{"formula": "AgBaSbSe₃ (010)", "sg": "P2₁/m, no. 11", "case": "10.6-Å-thick slab", "xc": "HISS+SOC", "theoretical energy band gap [eV]": 1.60}
{"formula": "K2P3", "sg": "Fmmm", "case": "neutral P interstitial, 30-atom cell", "xc": "r²SCAN+D3(BJ)-ATM", "total spin moment ms of the cell [μB]": 1, "largest local spin magnetic moment μ_spin [μB]": 0.131}
{"formula": "Pd₃Sr₂ (110)", "sg": "Cmce, no. 64", "case": "9.7-Å-thick slab", "xc": "MACE-MPA-0 (machine-learned potential)", "specific surface energy [J m-2]": 0.87}
{"formula": "GeSi₇", "sg": "P4̄m2, no. 115", "xc": "PBE0", "remark": "doubtful: the k-mesh, or the interpolation on it, may be too coarse", "theoretical largest Eg near the Fermi energy [eV]": 1.736, "theoretical energy separation between the highest filled and lowest empty states [eV]": 1.736}
{"formula": "Ir₃Fe", "sg": "Pm3̄m, no. 221", "case": "Pt on the Ir site (PtIr), dopant: Pt, 16.7%", "xc": "OFR2", "spin polarisation of the electronic states near the Fermi level [%]": 21.59, "total spin moment ms of the cell [μB]": 6.965}
{"formula": "Cu2CdI4", "sg": "Fmm2", "xc": "GFN1-xTB (tight binding)", "atomic volume [Å3/atom]": 33.4}
{"formula": "TaCu2Al", "sg": "P4/mmm", "case": "(110) surface, 6.1 Å film", "xc": "optB88-vdW", "work function [eV]": 4.33}
{"formula": "Ag2TcI6", "sg": "R-3", "case": "neutral Ag vacancy, 36-atom cell", "xc": "optB88-vdW", "D(E) averaged from about 0.4 eV below to about 0.4 eV above EF [states/eV per atom]": 0.902}
{"formula": "MgCoF4", "sg": "Cmmm", "case": "under +1% of biaxial strain in the (001) plane ({001} on the underlying tetragonal axes)", "xc": "HLE16", "largest local spin magnetic moment μ_spin [μB]": 2.721}
{"formula": "WGe₂", "sg": "Cmcm, no. 63", "xc": "r²SCAN", "crystallographic density Dx [g/cc]": 11.85, "mean nearest-neighbour distance [Å]": 2.663, "unit cell dimension a [Å]": 3.298, "b [Å]": 12.79, "cell length c [Å]": 4.373, "mean separation ⟨d⟩ between germanium and its 10 closest neighbors [Å]": 2.745, "measured": "WGe2 (MoSi2 type, I4/mmm): density 12.1 g/cm³ (X-ray density, Ge-rich limit of homogeneity range, X-ray powder diffraction)"}
{"formula": "SnSrBaGe", "sg": "C2, no. 5", "xc": "r²SCAN", "D(E) averaged from about 0.4 eV below to about 0.4 eV above EF [states/eV per atom]": 0.362}
{"formula": "Mo₅S₇SeTe₂", "sg": "Cm, no. 8", "case": "ultrathin sheet, 1L", "xc": "HISS", "theoretical Eg (direct) [eV]": 2.002}